Calculated properties

| crystal | case | functional | remark | log10 of the uptake rate on W(110) over that on Si3N4 (250 °C) | log10 of the uptake rate on W(110) over that on Si3N4 (400 °C) | log10 of the uptake rate on W(110) over that on Si3N4 (550 °C) |
|---|---|---|---|---|---|---|
| adsorbate-free W(110) against non-crystalline Si3N4 with 4.3 NH2 and 4.3 NH per square nanometre | initial uptake of MoCl5 after the inhibitor isopropanol (100 Pa; a layer with a one-molecule gap in each cell wherever it stays), precursor gas at 10 Pa | transition-state theory on r2SCAN+rVV10 (no better than guessing on published processes) | this method missed its lab check on sticking probabilities; first steps on ideal surfaces, not a film's selectivity; one patch of a glass that a learned potential made; the slab has a lower form; this approach missed its lab check on selectivity; uptake on Si3N4 is rough; uptake on W(110) is rough | 0.0 | 0.1 | 0.5 |